Simulation summary

DFT (PBEsol) run on ReTe2 (Pa-3), (110) surface, 9.2 Å film finished: electron work function = 4.6 eV
PBE+D4 run on face-centered cubic Au(111) surface, 4.7 Å thick layer finished: electron work function = 5.4 eV [expt.: work function = 5.3 eV (single crystal, (111) face)]
DFT (r2SCAN) run on FeB-type YNi(010) surface, 6.1 Å thick layer finished: electron work function = 3.5 eV
BLYP run on Pb, film with its surfaces parallel to the (001) planes, ~7 Å thick, outermost Pb replaced by Sb finished: electron work function = 4.5 eV
DFT (PBE) run on Pt₂S₂SeTe (No. 156), free-standing 2D crystal, layer count 2 (remark: doubtful) finished: electron work function = 5.7 eV
DFT (r2SCAN) run on LaCu2In, (110) film, about 7 Å thick, with Sc for the outermost In finished: electron work function = 2.9 eV
DFT (LDA) run on NbSeTe (No. 186), free-standing 2D crystal, layer count 4 (remark: doubtful) finished: electron work function = 5.3 eV
DFT (LDA) run on layered LiTiO₂(112̄0) surface (No. 166), 4.3 Å thick layer finished: electron work function = 3.1 eV
WC run on PtFe, film with its surfaces parallel to the (110) planes, ~8 Å thick, outermost Fe replaced by Mn finished: electron work function = 4.6 eV
optB86b-vdW run on Zr₃SnS₈ (No. 164), free-standing 2D crystal, layer count 3 (remark: doubtful) finished: electron work function = 6.6 eV
DFT (LDA) run on InSb(010) surface (No. 59), 9.1 Å thick layer finished: electron work function = 4.7 eV [expt.: InSb (zincblende, F-43m): work function = 4.8 eV (300 K)]
DFT (PBEsol) run on MnSe(001) surface (No. 225), 7.9 Å thick layer (remark: not the ground state) finished: electron work function = 4.4 eV